Calculated properties

When NiAl (Pm-3m) (stoichiometric crystal) is calculated with RPBE + transition-state theory with r2SCAN vibrations (remark: the same calculation in r2SCAN missed its lab check on diffusion in compounds; a lower path may exist), the activation energy for net-transport (not tracer) diffusion of Ni at 300 °C is 3.01 eV, the log₁₀ of the Ni diffusivity for net mass transport (not the tracer diffusivity) in cm²/s at 100 °C is -40.8, the log₁₀ of the Ni diffusivity for net mass transport (not the tracer diffusivity) in cm²/s at 300 °C is -26.6 and the log₁₀ of the Ni diffusivity for net mass transport (not the tracer diffusivity) in cm²/s at 400 °C is -22.7.
When orthorhombic Al3Ni (Pnma) (stoichiometric compound) is calculated with RPBE + transition-state theory with r2SCAN vibrations (remark: the same calculation in r2SCAN missed its lab check on diffusion in compounds; leaves out a mechanism that could be faster; a lower path may exist), the activation energy for net-transport (non-tracer) diffusion of Ni along the c axis at 300 °C is 2.33 eV, the log10 of the mass-transport (non-tracer) diffusion coefficient of Ni along the c axis in cm²/s at 100 °C is -32.2, the log10 of the mass-transport (non-tracer) diffusion coefficient of Ni along the c axis in cm²/s at 300 °C is -21.2 and the log10 of the mass-transport (non-tracer) diffusion coefficient of Ni along the c axis in cm²/s at 400 °C is -18.2.
We ran PBEsol + transition-state theory with r2SCAN vibrations on NiSi (Pnma) (stoichiometric crystal) (remark: the same calculation in r2SCAN missed its lab check on diffusion in compounds; a lower path may exist) and found that its -d ln D/d(1/kBT) at 300 °C, D being the net-transport (not tracer) diffusivity of Ni along b is 3.30 eV, its log10 of the mass-transport (non-tracer) diffusion coefficient of Ni along the b axis in cm²/s at 100 °C is -44.0, its log10 of the mass-transport (non-tracer) diffusion coefficient of Ni along the b axis in cm²/s at 300 °C is -28.5 and its log10 of the mass-transport (non-tracer) diffusion coefficient of Ni along the b axis in cm²/s at 400 °C is -24.1.
We ran PBEsol + transition-state theory with r2SCAN vibrations on Ni5Al3 (Cmmm) (0.2 at.% excess Al, with the a axis shorter than b) (remark: the same calculation in r2SCAN missed its lab check on diffusion in compounds; a lower path may exist) and found that its -d ln D/d(1/kBT) at 300 °C, D being the net-transport (not tracer) diffusivity of Ni along b is 2.24 eV, its log10 of the mass-transport (non-tracer) diffusion coefficient of Ni along the b axis in cm²/s at 100 °C is -32.6, its log10 of the mass-transport (non-tracer) diffusion coefficient of Ni along the b axis in cm²/s at 300 °C is -22.0 and its log10 of the mass-transport (non-tracer) diffusion coefficient of Ni along the b axis in cm²/s at 400 °C is -19.1.